a shorted capacitor of polar (Pca21) Hf0.5Zr0.5O2 (111) between Pt(111) electrodes, 6 cation planes thick, ordered alloy, fcc Pt strained to fit the film, abrupt single-domain model, polarization counted from cubic fluorite, polarized from bottom to top, with one O vacancy just under cation plane 6 from the bottom (by its place in the cubic fluorite), on a site that is threefold in the bulk, one per 45 Å², neutral cell
functional: PBEsol with a finer k-mesh on r2SCAN+rVV10 geometries
remark: not checked against measurements; an electrode reconstructed; the vacancy moved to another sort of site, and these values are for that one
uncorrected vacancy formation energy referenced to O₂ at 0 K: 2.53 eV

ferroelectric o-phase (Pca21) ZrO₂ (111) layer between two grounded Ru (0001) contacts, 6 cation planes thick, hcp Ru strained to fit the film, abrupt single-domain model, polarization counted from cubic fluorite, polarized from bottom to top, with one O vacancy just above cation plane 5 from the bottom (by its place in the cubic fluorite), on a site that is fourfold in the bulk, one per 46 Å², neutral cell
functional: RPBE on r2SCAN+rVV10 geometries
remark: not checked against measurements
uncorrected vacancy formation energy referenced to O₂ at 0 K: 4.98 eV